Computed values

Cs2AuMnBr6 (I4/mmm, tetragonal), Cs_i^{0}, cell size N_atoms = 30 by r²SCAN+rVV10 => net spin magnetisation per cell 13 μ_B, maximum local spin moment 4.233 μ_B
In7GaP8 (Fmm2, orthorhombic), P_In^{0} (site 1 of 3), cell size N_atoms = 32 by PBEsol (remark: doubtful) => net spin magnetisation per cell 0.329 μ_B, maximum local spin moment 0.047 μ_B
VMoPt14 (P4/mmm, tetragonal), v_Pt^{0} (site 1 of 5), cell size N_atoms = 32 by PBEsol (remark: doubtful) => net spin magnetisation per cell 0.000 μ_B
MgYGaS4 (Imma, orthorhombic), Mg_Ga^{0}, cell size N_atoms = 28 by LDA (remark: doubtful) => net spin magnetisation per cell 0.000 μ_B, maximum local spin moment 0.000 μ_B
Ni3In (P63/mmc), As substituting for In, 1 in 6 by HSE06 (remark: doubtful) => net spin magnetisation per cell 9.339 μ_B
Na2ThF6 (P-31m), neutral Na interstitial, 27-atom cell by LDA (remark: doubtful) => net spin magnetisation per cell 0.001 μ_B, maximum local spin moment 0.000 μ_B
Cd3STe2 (P3m1, trigonal), Bi_S, 1/4 substitution by r2SCAN => net spin magnetisation per cell 1 μ_B, maximum local spin moment 0.307 μ_B
In4AlP2As3 (Cm, monoclinic), Hg_In (site 2 of 4), 1/12 substitution by HSEsol (remark: doubtful: a missing or small moment may come from starting with too little spin, or none) => net spin magnetisation per cell 0.000 μ_B, maximum local spin moment 0.000 μ_B
Li2MgTiO4 (I-4m2, tetragonal), Li_i^{0}, cell size N_atoms = 40 by PBEsol (remark: doubtful) => net spin magnetisation per cell 0.111 μ_B, maximum local spin moment 0.019 μ_B
Al7As6Sb (R3m, rhombohedral), As_i^{0}, cell size N_atoms = 42 by AM05 (remark: doubtful: the moment doesn't fit the electron count, so bands are partly filled on this k-mesh) => net spin magnetisation per cell 0.875 μ_B, maximum local spin moment 0.438 μ_B
Ag2NiO2 (R-3m), N substituting for O, 12.5% N by r2SCAN (remark: doubtful) => net spin magnetisation per cell 2.128 μ_B
Al7P6As (Imm2), neutral Al vacancy (site 2 of 4), 28-atom cell by SCAN+rVV10 (remark: doubtful: the moment doesn't fit the electron count, so bands are partly filled on this k-mesh) => net spin magnetisation per cell 1.345 μ_B, maximum local spin moment 0.225 μ_B